Computed values

zinc tin nitride (Pca2₁); DFT-LDA; energy relative to the Pna21 order 78.20 meV/atom
ZnGeN2 (Pmc21); AM05; energy relative to the Pna21 order 23.34 meV/atom